Calculated properties

ordered PbGe0.4Si0.6 [No. 44]
functional: HSE06 hybrid DFT
D(E) averaged from about 0.2 eV below to about 0.2 eV above EF: 0.328 states/eV per atom

Sc4Cu3 [No. 166], in the Sc4Ir3 lattice
functional: r²SCAN+SOC
calculated VBM–CBM gap: 0.00 eV

Ba2SrIn2As2P2 [Cm]
functional: PBE0
cell volume per atom: 29.2 Å3/atom

Ca2LaSi6 [No. 191]
functional: DFT (PBEsol)
cell parameter a: 7.095 Å
unit-cell edge length c: 4.181 Å
mass density: 3.532 g/cc
avg. NN distance rNN: 2.615 Å

Os2N [P63/mmc]
functional: DFT (PBEsol)
cell volume per atom: 11.2 Å3/atom

TaNb2Ru2N5 [P3m1]
functional: HSE06 hybrid DFT
D(E) averaged from about 0.2 eV below to about 0.2 eV above EF: 0.625 states/eV per atom

Ca3AlN3 [No. 123], uniaxially strained by +2% along [001], zero transverse strain
functional: HSE06 hybrid DFT
D(E) averaged from about 0.2 eV below to about 0.2 eV above EF: 0.128 states/eV per atom
energy difference ΔE with respect to the unstrained lattice: 2.991 meV per atom
uniaxial normal stress (compression negative): 2.876 GPa

Ti3In2 [No. 166]
functional: PET-OMat-S (machine-learned potential)
E_form: -0.10 eV per atom

Mg4SnZnO6 [P-3m1]
functional: SevenNet-0+D3(BJ) (machine-learned potential)
E_form: -2.25 eV per atom

K2BiIO6 [No. 225]
functional: r2SCAN meta-GGA
remark: doubtful: two programs disagree under PBEsol
E_form: -1.25 eV per atom

La6Tl3In [No. 25]
functional: vdW-DF-cx
E_form: -0.34 eV per atom

V3Al4 [No. 71]
functional: PET-OMAD-S (machine-learned potential)
remark: without LO-TO splitting
highest Γ-point phonon frequency: 447 cm⁻¹